First-principles data

NiWSrP2 in I-4m2 was studied in DFT (r2SCAN), where its avg. Bader charge (Sr) equals 1.44 e, its avg. Bader charge (W) equals 0.79 e, its avg. Bader charge (Ni) equals 0.01 e and its avg. Bader charge (P) equals -1.12 e. Zr3HfSc2N6 in C2/m was studied in DFT (r2SCAN), where its wavelength of the reflectance dip equals 450 nm and its minimum reflectance of the dip equals 7 %. C14H10BrNO2 in Cc was studied in r2SCAN+rVV10, where its avg. Bader vol. (C) equals 10.1 Å^3, its avg. Bader vol. (H) equals 6.0 Å^3, its avg. Bader vol. (O) equals 16.6 Å^3, its avg. Bader vol. (N) equals 13.8 Å^3 and its avg. Bader vol. (Br) equals 35.3 Å^3. Nb2Ti2MgPb5O15 in Cm was studied in DFT (r2SCAN), where its electron occupation of the 6s subshell per lead atom equals 1.9, its lead 6s band centre (filled states only, valence band top at zero) equals -5.55 eV, its electron occupation of the 6p subshell per lead atom equals 0.9, its lead 6p band centre (filled states only, valence band top at zero) equals -3.34 eV, its electron occupation of the 3d subshell per titanium atom equals 2.0 and its titanium 3d band centre (filled states only, valence band top at zero) equals -3.42 eV. GaNbNi2 in P63/mmc was studied in DFT (r2SCAN), where its avg. Bader vol. (Ni) equals 13.2 Å^3, its avg. Bader vol. (Nb) equals 13.8 Å^3 and its avg. Bader vol. (Ga) equals 13.3 Å^3. Mg3IrAg in Cmcm was studied in DFT (r2SCAN), where its hyperbolic bandwidth equals 0.00 eV and its average interband ε₂ between 800 and 2500 nm equals 42. MoVP2 in Pmc21 was studied in DFT (r2SCAN), where its E_form equals -0.76 eV/atom. Co2Se3S in C2/m was studied in r2SCAN+rVV10, where its unscreened Drude plasma energy equals 3.73 eV, its minimum Drude plasma frequency over polarization directions equals 2.69 eV, its lowest plasmon energy equals 21.96 eV, its αs (opaque sample) equals 46 %, its daylight transmittance of a 10 nm film equals 28 % and its hyperbolic bandwidth equals 0.00 eV. CsBr4 in P21/c was studied in r2SCAN+rVV10, where its electric field gradient (EFG) Vzz at cesium nuclei equals -1.93 ×10²¹ V/m², its EFG asymmetry (Cs) equals 0.88, its abs(CQ) for Cs equals 0.160 MHz and its highest ν_NQR(Cs) equals 0.031 MHz. Within r2SCAN with spin–orbit coupling, BaMg2P2O8 in P-3 is found to have a hole-band spin splitting of 0.00 meV, an α (VB spin splitting) of 0.00 eV Å, a spin splitting ΔCB of 0.00 meV and a linear spin-splitting coefficient of the conduction band of 0.00 eV Å. Within DFT (r2SCAN), ZnMg6CuO8 in P4/mmm is found to have a Cu–O nearest-neighbor distance of 2.08 Å, a Mg–O nearest-neighbor distance of 2.08 Å and a Zn–O nearest-neighbor distance of 2.11 Å. AuZr6C4 in Cmcm was studied in DFT (r2SCAN), where its avg. Bader charge (Zr) equals 1.76 e, its avg. Bader charge (Au) equals -2.09 e and its avg. Bader charge (C) equals -2.12 e. Within DFT (r2SCAN), Am3AlO5 in I4/mcm is found to have a calculated energy band gap of 0.00 eV. Within DFT (r2SCAN), SnAu5Y6 in Cmmm is found to have a V/N of 23.7 Å³/atom. CoK5PoO2 in P4/mmm was studied in r2SCAN+rVV10, where its Curie–Weiss temperature equals -22 K. Within DFT (r2SCAN), AmFr2F6 in P-3m1 is found to have an avg. Bader charge (Fr) of 0.95 e, an avg. Bader charge (Am) of 2.61 e and an avg. Bader charge (F) of -0.75 e. Within DFT (r2SCAN), CdCaF4 in P4/mmm is found to have a Cd–F nearest-neighbor distance of 2.34 Å and a Ca–F nearest-neighbor distance of 2.35 Å. Pd2CuO5 in C2/c was studied in r2SCAN+U, where its avg. Bader charge (Cu) equals 1.26 e, its avg. Bader charge (Pd) equals 1.52 e and its avg. Bader charge (O) equals -0.86 e. GaPd3Sr4 in Pmm2 was studied in DFT (r2SCAN), where its electric field gradient (EFG) Vzz at gallium nuclei equals 5.81 ×10²¹ V/m², its EFG asymmetry (Ga) equals 0.20, its abs(CQ) for Ga equals 24.0 MHz and its highest ν_NQR(Ga) equals 12.1 MHz. Within DFT (r2SCAN), HfNbSi2As2 in P4mm is found to have an electron occupation of the 5d subshell per hafnium atom of 3.2, a mean energy of the filled hafnium 5d states measured from the Fermi level of -2.87 eV, an electron occupation of the 4d subshell per niobium atom of 4.4, a mean energy of the filled niobium 4d states measured from the Fermi level of -2.88 eV, an electron occupation of the 3p subshell per silicon atom of 2.8 and an electron occupation of the 4s subshell per arsenic atom of 1.6. VAgCsBr6 in C2 was studied in r2SCAN+U+rVV10, where its energy separation to the next valence band of the same spin equals 0.05 eV. CaLi4P2 in R-3m was studied in DFT (r2SCAN), where its V/N equals 16.6 Å³/atom. Within DFT (r2SCAN), PtBaAs2 in Cmcm is found to have a CIELAB lightness L* of 72, a colour parameter a* of 3, a color parameter b* of 7 and a C* (CIELAB color) of 8. Within DFT (r2SCAN), Mn2AsP in Pmmn is found to have an electron occupation of the 3p subshell per phosphorus atom of 4.1 and a mean energy of the filled phosphorus 3p states measured from the Fermi level of -4.11 eV.